{"compound": "Al₂O₃ on the As-terminated (001) face of In₀.₅Ga₀.₅As", "system": "Al atom (bonded to 1 F at 1.70 Å and 4 O at 1.82 to 2.03 Å; bonded to the added F; 2.3 Å into the amorphous Al2O3 from the interface) at an As dangling bond (backed by one As, one Ga and one In) with added F (charge -2; at the interface) in a stack", "method": "PBEsol ΔSCF on HSE06 geometries", "remark": "atoms' shifts narrowly missed their lab check; one small model of the interface; the alloy is an ordered stand-in; the passivant doesn't stay bonded at the defect; the defect has rebonded away from its first site; the frozen core made Al's shifts 12% off in test molecules", "Al 2p core-electron binding energy shift (ΔCEBE), zeroed at the interior average of the amorphous Al₂O₃ film without the defect [eV]": -1.01, "Al 2p binding energy shift due to initial-state effects, relative to the line averaged over the interior of the amorphous Al₂O₃ before the defect is introduced [eV]": -0.94, "final-state shift ΔEFS(Al 2p) vs. the mean line inside a-Al₂O₃ without the defect [eV]": -0.07}
{"compound": "monoclinic HfO₂", "system": "Al-Ba pair (Al_Hf–Ba_Hf), charge -3, atom: Al with 5 O at 1.78 to 2.01 Å, part of the defect", "method": "HSE06 ΔSCF on r²SCAN geometries", "remark": "such values missed their lab check, which had only other elements", "ΔEB(Al 2p) relative to Al_Hf (q = -1) [eV]": -0.85}
{"compound": "amorphous Al2O3 between TaN(001) electrodes", "system": "Al atom (bonded to 3 O at 1.75 to 1.79 Å and 1 N at 1.76 Å; 2.4 Å into the amorphous Al2O3 from the electrode's outer plane) in a stack", "method": "PBEsol ΔSCF on r²SCAN geometries", "remark": "atoms' shifts narrowly missed their lab check; one small model of the interface; the stack has a lower, rebuilt form; the shift's zero is unsure by a few tenths of an eV; the frozen core made Al's shifts 12% off in test molecules", "Al 2p binding energy shift relative to the average in amorphous Al₂O₃ at 3 to 5.5 Å from the metal [eV]": -1.04, "initial-state part of the Al 2p XPS chemical shift, measured from the mean peak position 3–5.5 Å away from the metal in the amorphous Al₂O₃ [eV]": -0.63, "core-hole screening contribution to the Al 2p shift with respect to the average line in the amorphous Al₂O₃ between 3 and 5.5 Å from the metal [eV]": -0.41}
{"compound": "monoclinic HfO₂(001) film with Ti₃AlC(001) top and bottom electrodes", "system": "Al atom (bonded to 1 F at 1.90 Å and 8 Ti at 2.65 to 3.16 Å; bonded to the added F; 4.1 Å into the electrode from the electrode's outer plane) at interstitial F (4.1 Å into the electrode from the electrode's outer plane) in a stack", "method": "r²SCAN ΔSCF", "remark": "atoms' shifts narrowly missed their lab check; one small model of the interface; the stack's own moments are left out; the frozen core made Al's shifts 12% off in test molecules", "Al 2p chemical shift relative to the same atom in the absence of the defect [eV]": 0.82}